Simulation summary

DFT (r2SCAN) predicts that tetragonal In5LiSe8 [P-42m] has a V/N of 28.8 Å^3/atom.
DFT (r2SCAN) predicts that trigonal Au2Rb3Cl [P-3m1] has a theoretical density of 5.71 g/cm³, a formation energy ΔEcp relative to the most competing phases of 43 meV/atom and a crystal binding energy relative to isolated atoms of 2.65 eV/atom.